Calculated properties

Compound, Space group, System, Theory, Result
alpha-Al2O3, "R-3c, No. 167", "Zr_{Al}–Cl_{O} complex, charge +1, spin 1/2, about C1 symmetry", DD-PBE0 on HSE06 geometries, total spin population on the Al atoms 0.04 electrons; total spin population on the Cl atoms 0.04 electrons; total spin population on the O atoms 0.23 electrons; total spin population on the Zr atoms 0.69 electrons
wurtzite AlN, "P63mc, No. 186", "Hf_{Al}–Hf_{Al} complex, charge +1, spin 1/2, about Cs symmetry", DD-PBE0 on HSE06 geometries, total spin population on the Al atoms 0.15 electrons; total spin population on the Hf atoms 0.55 electrons; total spin population on the N atoms 0.30 electrons